Simulation summary

- BaSrTl4S4 [P2/m]: r2SCAN+rVV10+SOC formation enthalpy -1.23 eV/atom
- CdZnO2 [R3m], neutral Zn vacancy (site 2 of 2), 32-atom cell, from the pure elements: r2SCAN formation energy 5.81 eV
- CrCa2PO7 [Cm, no. 8], neutral F_i center, 33-atom cell, from the pure elements: WC (remark: doubtful: it includes the strain energy of another functional's geometry) formation energy -2.60 eV
- SnV5(100) slab [Cmmm, no. 65], 6.5 Å film: v2-sregTM electron work function 4.90 eV
- In4GaPAs4 [Cm], (010) surface, 8.4 Å film: PBEsol surface energy γ 0.57 J/m^2
- L12 CuAu3, Ta_Au center, 1 in 24: N12-SX mean density of states in a window of roughly ±0.4 eV centred on EF 0.292 states/eV per atom
- CoFeBaP2(100) slab [I-4m2, no. 119], 3.7 Å film: r2SCAN (remark: doubtful) electron work function 4.16 eV
- CuO [P4_2/mmc, no. 131], Ge_O center, 5% Ge: r2SCAN a-axis length 2.936 Å, c 5.136 Å, ⟨dNN⟩ (dopant site, 4-fold coordination) 2.273 Å, ΔV/V (per-atom volumes) 3.093 %
- LiCNS [Pnma, no. 62], neutral V_S center, 32-atom cell, from the pure elements: mBEEF (remark: doubtful: it includes the strain energy of another functional's geometry) formation energy 1.05 eV
- Ni9CeSi2 [I4_1/amd, no. 141], Pt_Ni center (12-fold site), 1 in 18: r2SCAN+rVV10 (remark: doubtful: it includes the strain energy of another functional's geometry) energy of substitution -0.62 eV
- VOF [P4_12_12, no. 92], neutral Vac_F center, 24-atom cell: r2SCAN net spin magnetic moment per cell 17 μB, largest on-site spin moment 1.748 μB
- Y8MgS4 [I4/m, no. 87]: HSE06 theoretical band gap 0.00 eV
- RaAg2SiSe4 [I222]: PET-MAD-S 1.6 (machine-learned potential) (remark: doubtful: it relaxed to a cell whose proportions differ from the given one's by over 8%) formation enthalpy -0.90 eV/atom
- PdCoY4(110) slab [C2/c, no. 15], 12.7 Å film: HSE06 mean density of states in a window of roughly ±0.2 eV centred on EF 0.831 states/eV per atom
- PbBa3O4 [P4mm, no. 99]: r2SCAN (remark: doubtful: it includes the strain energy of another functional's geometry) E_mix (ref. PbO and BaO, both P4/nmm) 7.350 meV/atom
- In3P2As [P63mc], (10-10) surface, 10.9 Å film: PBEsol surface energy γ 0.54 J/m^2
- Al4Pt4Ba, (101) thin film, about 8 Å thick (on the ordered crystal's own axes), with Zn for the outermost Al: HSE06 electron work function 4.20 eV
- LiTiFePt [F-43m], (110) surface, 6.2 Å film: PBEsol surface energy γ 1.84 J/m^2
- ZrPo(10-10) slab [P6_3/mmc, no. 194], 16.3 Å film: HSE06 electron work function 3.57 eV
- PtCoO2 [R-3m], Se substituting for Co, 1 in 7: r2SCAN a-axis length 2.864 Å, c 18.01 Å, ⟨dNN⟩ (dopant site, 6-fold coordination) 2.023 Å, ΔV/V (per-atom volumes) 3.856 %
- Mg3Hf3Zr [P63/m], (0001) surface, 7.4 Å film: r2SCAN mean NN distance 3.041 Å, film thickness t from the outermost nuclear positions 5.195 Å, shortest nearest-neighbor distance 2.940 Å
- Zn5Au [P2_1/m, no. 11]: HSE06 mean density of states in a window of roughly ±0.4 eV centred on EF 0.216 states/eV per atom
- MoCr3Nb2 [R-3m, no. 166]: optB88-vdW (remark: doubtful: it includes the strain energy of another functional's geometry) formation enthalpy 0.03 eV/atom
- SnSi3C2Ge2 [Fmm2, no. 42], neutral V_C center, 32-atom cell, from the pure elements: HSE06 (remark: doubtful: it includes the strain energy of another functional's geometry) formation energy -0.16 eV
- Al2Ga2Mn3(100) slab [C2/m, no. 12], 8.1 Å film: HISS mean density of states in a window of roughly ±0.2 eV centred on EF 0.393 states/eV per atom, spin polarisation near the Fermi level -35.85 %, largest on-site spin moment 4.245 μB
- Sr3AsClBr2 [P4/mmm, no. 123], neutral Br_Cl center, 28-atom cell: r2SCAN average outward breathing displacement of the defect's nearest neighbours 0.066 Å, maximum host-atom displacement 0.066 Å
- ScBr3, Te_Br center in a sheet, 1 in 24: r2SCAN net spin magnetic moment per cell 1 μB, largest on-site spin moment 0.596 μB
- CoPt4 [C2/m], Al substituting for Pt, 1 in 24: r2SCAN energy of substitution -2.28 eV
- ZnBiInS4 [Imma]: HSE06 theoretical largest Eg near the Fermi energy 1.242 eV, theoretical E_gap (HOMO-LUMO) 1.242 eV
- Ge3Si4 [R-3m], neutral Ge interstitial, 42-atom cell: TPSS theoretical E_gap (HOMO-LUMO) 0.040 eV
- In5Al2P7 [P1], Ge substituting for In (site 2 of 5), 1 in 10: TM (remark: doubtful: it includes the strain energy of another functional's geometry) energy of substitution 1.19 eV
- WIr2Ga, (110) film, about 10 Å thick, with Sn for the outermost Ga: LDA electron work function 4.73 eV